With r2SCAN+rVV10, we obtain for Ag2CdSiSe4 [I-42m, tetragonal] an electron effective mass for density of states calculations of 0.12 m_0, a conduction band effective density of states Nc at 300 K of 1.1e+18 cm⁻³, a CB1–CB2 separation of 1.71 eV, a hole effective mass of 0.93 m_0, a hole DOS mass mdh of 2.5 m_0 and a NV (300 K) of 1e+20 cm⁻³.